First-principles data

RaMgAsH (space group P3m1) by r2SCAN+SOC -> computed bandgap energy 2.25 eV
MoCr2AlC2 (space group P63/mmc) by AM05 (remark: doubtful: it includes the strain energy of another functional's geometry) -> formation energy per atom -0.08 eV/atom
RbMgCuTe2 (space group I-4m2, no. 119) by DD-RSH-CAM -> computed Eg^dir 3.118 eV
Y2TiNiSi2 (space group P-4m2) by PET-OMat-S (machine-learned potential) (remark: without LO-TO splitting) -> highest phonon wavenumber at q = 0 (without LO–TO splitting) 369 cm^-1